DFT results

r²SCAN+rVV10 predicts that RuO4 on O-terminated TiN(111), with 1 ML O in the next-layer N sites and 1/3 of the O atoms capped by H (molecular adsorption, coverage 1.08 nm⁻²) (remark: partly dissociated, with a bond stretched by over 18%; an idealized termination; a bond of the surface opens) has a net Bader charge on the adsorbate of -2.12 e and a work function change on adsorption of 1.40 eV.